Computed values

PBEsol on HSE06 geometries predicts that interstitial H (charge +1; 0.9 Å into the Si from the Si/SiO2 interface at the channel's upper face; nearest its centre are H at 0.0 Å, Si at 1.6 Å and Si at 1.6 Å) in a stack of Si(001)/SiO$_2$/ZrO$_2$ stack (remark: atoms' shifts narrowly missed their lab check; one small model of the interface) has an initial-state Si 2p binding-energy shift caused by the defect (one atom 3.2 Å from the defect's centre, the higher in value of 2 sorts there) of 0.53 eV, an initial-state Si 2p binding-energy shift caused by the defect (one atom 3.4 Å from the defect's centre) of 0.39 eV, an initial-state O 1s binding-energy shift caused by the defect (one atom 3.6 Å from the defect's centre) of 0.34 eV, an initial-state O 1s binding-energy shift caused by the defect (one atom 3.8 Å from the defect's centre) of 0.30 eV, an initial-state Si 2p binding-energy shift caused by the defect (one atom 3.9 Å from the defect's centre) of 0.42 eV and an initial-state Si 2p binding-energy shift caused by the defect (one atom 4.0 Å from the defect's centre, the lower in value of 2 sorts there) of 0.26 eV.

PBEsol on HSE06 geometries gives a Si vacancy (charge -2; 2.1 Å into the Si from the interface; nearest its centre are Si at 1.4 Å, Si at 2.1 Å and Si at 2.1 Å) in a stack of compressively strained SiO$_2$/Si(001) (1.5% biaxial) (remark: atoms' shifts narrowly missed their lab check; one small model of the interface) an initial-state Si 2p binding-energy shift caused by the defect (one atom 1.4 Å from the defect's centre) of 0.05 eV, an initial-state Si 2p binding-energy shift caused by the defect (one atom 2.1 Å from the defect's centre, the 3rd highest in value of 3 sorts there) of -1.21 eV, an initial-state Si 2p binding-energy shift caused by the defect (one atom 2.1 Å from the defect's centre, the 2nd highest in value of 3 sorts there) of -1.04 eV, an initial-state Si 2p binding-energy shift caused by the defect (one atom 2.1 Å from the defect's centre, the highest in value of 3 sorts there) of -0.78 eV, an initial-state O 1s binding-energy shift caused by the defect (one atom 2.5 Å from the defect's centre) of -0.96 eV and an initial-state O 1s binding-energy shift caused by the defect (one atom 2.9 Å from the defect's centre) of -0.99 eV.

PBEsol on HSE06 geometries gives an O vacancy (charge +1; spin moment 1 μB; 0.6 Å into the amorphous SiO2 from the interface; nearest its centre are Si at 1.5 Å, Si at 1.6 Å and O at 2.2 Å) in a stack of SiO$_2$ on a 4H-SiC(11$\bar{2}$0) substrate (remark: atoms' shifts narrowly missed their lab check; one small model of the interface) an initial-state Si 2p binding-energy shift caused by the defect (one atom 3.4 Å from the defect's centre) of 0.47 eV, an initial-state O 1s binding-energy shift caused by the defect (one atom 3.5 Å from the defect's centre) of 0.45 eV, an initial-state Si 2p binding-energy shift caused by the defect (one atom 3.6 Å from the defect's centre, the lower in value of 2 sorts there) of 0.45 eV and an initial-state Si 2p binding-energy shift caused by the defect (one atom 3.6 Å from the defect's centre, the higher in value of 2 sorts there) of 0.55 eV.